Simulation summary

wurtzite GaN with Sb on 25% of the cation sites, stress-free, one quasi-random Ga36Sb12N48 cell | GGA-PBEsol (remark: not checked against measurements; the gap is narrow, which makes responses unsure; functionals disagree widely) | thickness coupling coefficient kt²: 0.4 %
the reaction TiNBr* → TiBr* + N* on N/Ti-terminated TiN(100) | harmonic transition-state theory on r2SCAN+rVV10//rev-vdW-DF2 (remark: the same calculation in rev-vdW-DF2 missed its lab check on barriers; the saddle has no imaginary mode on a rigid slab) | log10(k1/s⁻¹), forward step, T = 200 °C: -22.9 | log10(k1/s⁻¹), forward step, T = 300 °C: -16.8 | log10(k1/s⁻¹), forward step, T = 400 °C: -12.5 | 300 °C reverse rate constant per site at unit coverages, log10(k/s⁻¹): 10.6
gas-phase oxidative addition Ru(C2H5)Cp(CO) + HI → RuH(C2H5)CpI(CO) | transition-state theory with Eckart tunneling on ωB97M-V//ωB97X-D3(BJ) (remark: this method missed its lab check on rates; may be far slower at low pressure) | log10 of the high-pressure-limit rate constant (cm³ molecule⁻¹ s⁻¹) at 100 °C: -15.9 | log10 of the high-pressure-limit rate constant (cm³ molecule⁻¹ s⁻¹) at 200 °C: -15.3 | log10 of the high-pressure-limit rate constant (cm³ molecule⁻¹ s⁻¹) at 300 °C: -14.8 | log10 of the high-pressure-limit rate constant (cm³ molecule⁻¹ s⁻¹) at 400 °C: -14.5
amorphous In-Ga-Zn-O (In:Ga:Zn = 4:1:1), O atom (bonded to 3 In and 1 Zn at 1.96 to 2.20 Å), defect-free quenched configuration #4 | HSE06 on r2SCAN geometries (remark: such values missed their lab check; a learned potential made the glass) | ¹⁷O quadrupole coupling C_Q (eQV_zz/h): -1.75 MHz